First-principles data

r2SCAN run on NiAuCu2In2(11-20) surface in #156, 6.6 Å film finished: average DOS within approximately ±0.2 eV of the Fermi level = 0.385 states/eV per atom
PBEsol run on PtNiSi2(010) surface in #26, 5.8 Å film (remark: doubtful) finished: average DOS within approximately ±0.2 eV of the Fermi level = 0.632 states/eV per atom